With HSE, we obtain for the (110) Ca2 Ge7 O16 surface (P-4b2, no. 117) (outermost layer 4 O, subsurface 2 Ge, from the bulk band edges) a VBM depth below vacuum of 9.18 eV.
Calculations on the (101) Al8 Cr4 Dy1 surface (I4/mmm, no. 139) (outermost layer half a plane of Al, subsurface Al and Cr2Al2) with r²SCAN yield an electron work function of 4.37 eV.
Calculations on the (10-10) surface of MnFe3 (P63/mmc) (ending in MnFe over 2 Fe) with r²SCAN yield an outward relaxation of surface Fe atoms relative to the slab center of 0.11 angstrom and an outward relaxation of surface Mn atoms relative to the slab center of 0.20 angstrom.
With HSE, we obtain for the point defect Li_Sr in Ba1 Cu2 F2 Se2 Sr1 (P4mm, no. 99) an E(0/1-) - E_VBM of 0.10 eV and an E_CBM - E(0/1-) of 2.43 eV.